Computed values

## the reaction MoBr4* + Si* → MoBr3* + SiBr* on Mo/Si-terminated tetragonal MoSi2(110)
rev-vdW-DF2 results
remark: this method missed its lab check
activation barrier from the separately adsorbed reactants: 1.08 eV

## surface reaction Mo(CH2CHCH2)(ads) + O(ads) → Mo(CH2CHCH)(ads) + OH(ads) on Mo(110)
rev-vdW-DF2 results
remark: this method missed its lab check
activation barrier from the separately adsorbed reactants: 1.23 eV

## surface reaction CHCH2OH(ads) + O(ads) → CCH2OH(ads) + OH(ads) on Ru(0001)
RPBE//rev-vdW-DF2 results
activation barrier from the separately adsorbed reactants: 1.44 eV

## formation of NH2* and OH* from NH3* and O* on Al-terminated γ-TiAl(110)
r²SCAN+rVV10//rev-vdW-DF2 results
remark: the same calculation in rev-vdW-DF2 missed its lab check; the surface itself rearranges; a lower minimum lies just before the saddle; the slab's lower magnetic state isn't used
activation barrier from the separately adsorbed reactants: 1.31 eV

## surface step CH3CH2OH* + Cl* → CH3CH2O* + HCl* on an Rh(111) slab carrying 6.0 preadsorbed Cl atoms per nm², supercell area of 1.01 nm²
RPBE//rev-vdW-DF2 results
activation barrier from the separately adsorbed reactants: 1.73 eV
reverse activation barrier from the separately adsorbed products: 0.55 eV
energy of the transition state less that on the clean surface, both relative to the gas: 0.72 eV

## step in which adsorbed AlH(CH3)2 and adsorbed TiI4 react to give adsorbed AlH(CH3)2I and adsorbed TiI3 on Al-terminated Al3Ti(110)
r²SCAN+rVV10//rev-vdW-DF2 results
remark: the same calculation in rev-vdW-DF2 missed its lab check; may include the slab's own magnetism
activation barrier from the separately adsorbed reactants: 0.15 eV

## H transfer from adsorbed H2O to adsorbed acac, giving Hacac* + OH*, on Ir(211), Hacac: acetylacetone (enol), acac: acetylacetonate
r²SCAN+rVV10//rev-vdW-DF2 results
remark: the same calculation in rev-vdW-DF2 missed its lab check
activation barrier from the separately adsorbed reactants: 0.31 eV

## Langmuir–Hinshelwood step cyclo[C(CHCH2)CHCHCHCH](a) + O(a) → cyclo[C(CHCH)CHCHCHCH](a) + OH(a) over Ni(111)
RPBE//rev-vdW-DF2 results
activation barrier from the separately adsorbed reactants: 1.27 eV

## reaction SiCl* + H* → HCl* + Si* on Si-terminated MnP-type RhSi(011) (axes b < a < c)
RPBE//rev-vdW-DF2 results
activation barrier from the separately adsorbed reactants: 1.48 eV

## surface reaction N(CH3)2(ads) + O(ads) → CH3NCH2(ads) + OH(ads) on W(110)
rev-vdW-DF2 results
remark: this method missed its lab check
activation barrier from the separately adsorbed reactants: 1.31 eV